hexagonal Al2C (P63/mmc, hexagonal) by r²SCAN => a 3.122 angstrom, c-axis length 9.330 angstrom, density ρ 2.783 g/cm^3, average nearest-neighbour interatomic distance 2.072 angstrom